DFT results

Formula; Symmetry; Case; Theory; n-type Seebeck coefficient S (10¹⁹ cm⁻³, 900 K, DOS-proportional scattering) [μV/K]; Thermopower at 900 K for 10¹⁹ cm⁻³ hole doping with a scattering rate proportional to the density of states [μV/K]
Ag3AuIn2Ga2Te8; P-4, tetragonal; temperature: 900, bands: hse06, doping: 19; Boltzmann transport with scattering in proportion to the density of states (r²SCAN's bands fitted to HSE06's, with spin-orbit coupling); -76; 275
Cu6TaNbTe8; F-43m, cubic; temperature: 900, bands: hse06, doping: 19; Boltzmann transport with scattering in proportion to the density of states (r²SCAN's bands fitted to HSE06's, with spin-orbit coupling); -478; 349
LiTlS; P4/nmm, tetragonal; temperature: 900, bands: hse06, doping: 19; Boltzmann transport with scattering in proportion to the density of states (r²SCAN's bands fitted to HSE06's, with spin-orbit coupling); -372; 405